Within transition-state theory on r²SCAN+rVV10, the reaction Mo(CO)6 → MoC6O6(NH2)* (in which the surface's Si-N bond parts, with what it took from the surface in brackets) at a full inhibitor layer of pivalic acid (bound by tBuCOOH + NH2* → C5H9O2* + NH3; 3.4 per nm²) on a-Si₃N₄ slab terminated by NH₂ (4.3 nm⁻²) and NH (4.3 nm⁻²) (cell footprint 1.16 nm², gas pressure set to 10 Pa) (remark: not checked against measurements; from a constrained structure, not a true saddle; its edge-sharing tetrahedra may be unusually reactive; one patch of a glass that a learned potential made; the final products' energy is unknown; the slab has a lower form; with estimated vibrations) is found to have a lg(r_net / s⁻¹) per site, competing pathways excluded, T = 150 °C of -56.0, a lg(r_net / s⁻¹) per site, competing pathways excluded, T = 250 °C of -45.4 and a lg(r_net / s⁻¹) per site, competing pathways excluded, T = 350 °C of -38.1.
Within transition-state theory on rev-vdW-DF2//r²SCAN+rVV10, the reaction [C7H17NO2Si]H* + MoCl5 → [C7H17NO2Si]MoCl4* + HCl at a full inhibitor layer of (3-aminopropyl)triethoxysilane (bound by APTES + H* → SiC7H18NO2* + C2H6O; 1.4 per nm²) on amorphous SiO₂ surface with an OH density of 4.1 nm⁻² (cell footprint 1.45 nm², gas pressure set to 10 Pa) (remark: not checked against measurements; an unconfirmed saddle; one patch of a glass that a learned potential made; the separated products may be too high; the slab has a lower form; with estimated vibrations) is found to have a lg(r_net / s⁻¹) per site, competing pathways excluded, T = 250 °C of 1.6, a lg(r_net / s⁻¹) per site, competing pathways excluded, T = 400 °C of 1.2 and a lg(r_net / s⁻¹) per site, competing pathways excluded, T = 550 °C of 1.0.
Within transition-state theory on HSE06-D3(BJ)//r²SCAN+rVV10, the reaction HfCl4 → HfCl3* + Cl* at a full inhibitor layer of butanethiol (bound by BuSH + OH* → C4H9S* + H2O; 3.3 per nm²) on amorphous HfO₂ surface with an OH density of 6.7 nm⁻² (cell footprint 1.19 nm², gas pressure set to 10 Pa) (remark: not checked against measurements; an unconfirmed saddle; one patch of a glass that a learned potential made; the product can fall back, so it assumes a further step that takes 1 s; with estimated vibrations) is found to have a lg(r_net / s⁻¹) per site, competing pathways excluded, T = 150 °C of -8.3, a lg(r_net / s⁻¹) per site, competing pathways excluded, T = 250 °C of -6.6 and a lg(r_net / s⁻¹) per site, competing pathways excluded, T = 350 °C of -6.1.
Within transition-state theory on r²SCAN+rVV10, the reaction [C2H3O2]* + Mo(cht)(CO)3 → [C2H3O2]Mo(cht)(CO)2* + CO (Mo(cht)(CO)3 = tricarbonyl(cycloheptatriene)molybdenum) at a full inhibitor layer of acetic acid (bound by AcOH → C2H3O2* + ½ H2; 7.4 per nm²) on bare W(110) slab (cell footprint 1.48 nm², gas pressure set to 10 Pa) (remark: not checked against measurements; an unconfirmed saddle; with estimated vibrations) is found to have a lg(r_net / s⁻¹) per site, competing pathways excluded, T = 150 °C of -16.1, a lg(r_net / s⁻¹) per site, competing pathways excluded, T = 250 °C of -14.0 and a lg(r_net / s⁻¹) per site, competing pathways excluded, T = 350 °C of -12.4.